a mean-field microkinetic model on RPBE//rev-vdW-DF2 (worse than guessing on published processes) run on thermal ALD of Ru on Ru(10-11) from Ru(2,3-dimethylbutadiene)(CO)₃, followed by N₂H₄, doses: 10 Pa for 2 s then 100 Pa for 10 s, with 5 s purges, dmbd: 2,3-dimethylbutadiene (remark: this model missed its lab check; the precursor already loosens a ligand as it lands; the model has no sink for the precursor's carbon, so any that stays limits growth; no growth of Ru; that may be false, as this functional puts deposition too far uphill) finished: net areal density of Ru atoms added per cycle at 300 °C = 0.10 atoms/nm²